DFT results

Compound  Space group  Case  Theory  Remark  Perpendicular strain ε_⊥ along the (001) normal [%]
CuAu-type In0.5Ga0.5P  -  under biaxial strain of -1.5% in the (001) plane  DFT-PBEsol  -  1.436
HfSiC2  P-4m2  under biaxial strain of +0.75% in the (001) plane  DFT-r2SCAN  -  -0.664
BaCu2Se2  I4/mmm  under biaxial strain of -1.5% in the (001) plane  DFT-r2SCAN  -  1.326
rutile SnO2  -  under biaxial strain of +0.75% in the (001) plane  DFT-PBEsol  -  -0.513
CdZnS2  P-4m2  +1.2% biaxial strain in the (001) plane  DFT-PBEsol  -  -1.615
ThCr2Si2-type BaCu2S2  -  under biaxial strain of +3% in the (001) plane  DFT-PBEsol  doubtful  -2.489
ordered Ge0.75Si0.25  P-4m2  under biaxial strain of -1.5% in the (001) plane  DFT-r2SCAN  -  1.008
ScInN2  P-4m2  +0.5% biaxial strain in the (001) plane  DFT-PBEsol  -  -0.749
γ-TiAl  -  under biaxial strain of +3% in the (001) plane  DFT-PBEsol  -  -3.514
rorisite (CaFCl)  -  under biaxial strain of +3% in the (001) plane  DFT-PBEsol  -  -3.503
TiSb2  I4/mcm  +0.5% biaxial strain in the (001) plane  DFT-PBEsol  -  -0.413
tetragonal LaC2  I4/mmm  under biaxial strain of +1% in the (001) plane  DFT-PBEsol  -  -0.128